{"formula": "N on Se's site beside a vacancy of Se across the layer in free-standing monolayer 2H-MoSe2", "xc": "rev-vdW-DF2", "remark": "not checked against measurements", "formation energy when neutral (from N2 gas and solid Se) [eV]": 3.11}